With r²SCAN, we obtain for Sc4Ag3Ga [P4/mmm] an optical dielectric constant (real part, 633 nm) of -3.0 and an imaginary dielectric function ε2(633 nm) of 11. Calculations on CsAlP2S7 [C2] with r²SCAN+rVV10 yield a conduction-band effective mass 17° off the bc-plane normal of 0.67 m_0, an electron effective mass me* at 17° from c of 2.8 m_0 and an electron effective mass along the b axis of 3.0 m_0. With r²SCAN shifted to the HSE06 gap with spin–orbit coupling, we obtain for PbMgS2 [R-3m] a n(E ⊥ c) at 589 nm of 3.27 and a real part of the refractive index for E ∥ c at 589 nm of 3.62. With r²SCAN+rVV10, we obtain for BaZnSn2F8 [P-1] an electron band mass of 0.98 m_0.